Simulation summary

Compound; Space group; System; Method; Remark; Carbon-13 contact hyperfine coupling [MHz]; b(¹³C) (where A∥ = a + 2b) [MHz]; net unpaired spin inside the atomic Voronoi polyhedron [electrons]
4H-SiC; P63mc; Mn on Si's site, 4H polytype, charge +1, spin 1, on the hexagonal site of Si, about C3v symmetry, nucleus: C with 4 Si at 1.88 to 1.90 Å, 4.73 Å from the atom with the most spin, mean of 3 alike; PBEsol on HSE06 geometries; may be spin-contaminated; 0.52; -0.10; -0.003